According to GGA-PBEsol, a N_O center in cuprite-type disilver oxide (on 1 of 8 sublattice sites) has a substitution energy of 2.68 eV.
According to r2SCAN+rVV10, a P_N center in zinc blende gallium mononitride (on 1 of 27 sublattice sites) has a substitution energy of 2.58 eV.
According to PET-OMat-S (machine-learned potential), a Sn_Ga center in a sheet of nickel thiogallate (on 1 of 8 sublattice sites) (remark: not the ground state) has a substitution energy of 1.60 eV.
According to PBE+D3(BJ), Zn substituting for Al in GaAlInP3 (P3m1) (1 in 4) (remark: doubtful: it includes the strain energy of another functional's geometry) has a substitution energy of 1.30 eV.
At the GGA-PBE level, a Cd_Ga center in gallium monoarsenide (P3m1) (on 1 of 18 sublattice sites) (remark: doubtful) shows a substitution energy of 0.96 eV.
According to GGA-PBEsol, Nb substituting for Ta in TaRu (R-3m) (1 in 16) has a substitution energy of 0.13 eV.
According to r2SCAN+rVV10, a H_O center (site 2 of 3) in molybdic anhydride-II (on 1 of 24 sublattice sites) has a substitution energy of 3.69 eV.
According to MACE-MPA-0 (machine-learned potential), a Ga_Si center in Ge3Si3N8 (R3) (on 1 of 6 sublattice sites) has a substitution energy of 2.14 eV.
At the GGA-PBE level, a Si_As center (site 1 of 2) in Na2LiGaAs2 (Cmce) (on 1 of 8 sublattice sites) shows a substitution energy of 1.95 eV.
According to SCAN, Li substituting for Cu in BaYCu2O5 (P4/mmm) (1 in 8) (remark: doubtful: it includes the strain energy of another functional's geometry) has a substitution energy of -1.72 eV.
According to GGA-PBEsol, a B_Si center in sinoite (disilicon dinitride oxide) (on 1 of 12 sublattice sites) has a substitution energy of 3.04 eV.
At the GGA-PBEsol level, a Se_N center (site 2 of 4) in TaNbN2 (Pmm2) (on 1 of 12 sublattice sites) shows a substitution energy of 5.07 eV.
At the GGA-PBE level, an Al_Ge center (site 5 of 15) in SnGe15 (P3m1) (on 1 of 45 sublattice sites) (remark: doubtful: it includes the strain energy of another functional's geometry) shows a substitution energy of 0.20 eV.
At the vdW-DF level, Sn substituting for Lu in LaY2LuO6 (P3m1) (1 in 4) (remark: doubtful: it includes the strain energy of another functional's geometry) shows a substitution energy of 6.45 eV.
According to PBE+D3(BJ), a Sn_Cd center (site 2 of 2) in MgCd2Zn3O6 (Cm) (on 1 of 6 sublattice sites) (remark: doubtful: it includes the strain energy of another functional's geometry) has a substitution energy of -0.05 eV.
According to r²SCAN, Cd substituting for Mg (site 2 of 2) in Mg6AlSn (P-6m2) (1 in 18) has a substitution energy of 0.11 eV.
At the LDA level, a Ga_Ge center in GeSi3C3Sn (P3m1) (on 1 of 4 sublattice sites) (remark: doubtful: it includes the strain energy of another functional's geometry) shows a substitution energy of -0.18 eV.
According to GGA-PBE, a N_O center (6-fold site) in strontium gallium tantalate (I4/m) (on 1 of 24 sublattice sites) has a substitution energy of 5.26 eV.
At the r²SCAN level, Zn substituting for Al in D019 YAl3 (P63/mmc) (1 in 18) (remark: doubtful: it includes the strain energy of another functional's geometry) shows a substitution energy of 0.24 eV.
According to SevenNet-0 (machine-learned potential), a B_Ge center (site 1 of 2) in Ge2STe (Cm) (on 1 of 18 sublattice sites) (remark: doubtful: it relaxed to a cell whose proportions differ from the given one's by over 8%) has a substitution energy of 0.62 eV.
At the vdW-DF-cx level, a Cd_Ga center (site 1 of 2) in InGa2P3 (P3m1) (on 1 of 8 sublattice sites) (remark: doubtful: it includes the strain energy of another functional's geometry) shows a substitution energy of 1.27 eV.
According to r²SCAN, a Ge_Al center (next to 3 Al and 11 Li) in Li5Al4 (C2/m) (on 1 of 32 sublattice sites) has a substitution energy of -0.38 eV.
According to GGA-PBEsol, a N_B center in AlB2-type hafnium diboride (on 1 of 16 sublattice sites) has a substitution energy of 3.45 eV.
According to MACE-MPA-0 (machine-learned potential), a S_N center in Zr3CN (R3c) (on 1 of 6 sublattice sites) has a substitution energy of 0.85 eV.
According to GGA-PBE, an I_S center (site 3 of 3) in dialuminum trisulfide (Cc) (on 1 of 18 sublattice sites) has a substitution energy of 2.41 eV.
At the GGA-PBEsol level, an O_N center in w-boron nitride (on 1 of 18 sublattice sites) shows a substitution energy of 3.03 eV.
According to GGA-PBE, a Zn_Li center in NaLiNb2O6 (R3) (on 1 of 4 sublattice sites) (remark: doubtful: it includes the strain energy of another functional's geometry) has a substitution energy of 2.66 eV.
According to PBEsol+D3, a Si_As center (next to 1 Al and 3 Ga) in CuPt-ordered GaAlAs2 (on 1 of 14 sublattice sites) (remark: doubtful: it includes the strain energy of another functional's geometry) has a substitution energy of 1.65 eV.
At the GGA-PBE level, Zn substituting for Pt in C15 CaPt2 (Fd-3m) (1 in 16) shows a substitution energy of 0.34 eV.
At the GGA-PBE level, an In_Si center in C54 titanium disilicide (Fddd) (+2.4% biaxial strain in the (001) plane, 1/24 doping) shows a substitution energy of 1.56 eV.
According to r²SCAN, In substituting for Ge (site 9 of 9) in Ge3Si (Cm) (1 in 27) (remark: doubtful) has a substitution energy of 0.61 eV.
According to r²SCAN, Bi substituting for Ge (6-fold site) in ZrGe3Si2N8 (Imm2) (1 in 6) (remark: doubtful: it includes the strain energy of another functional's geometry) has a substitution energy of 4.78 eV.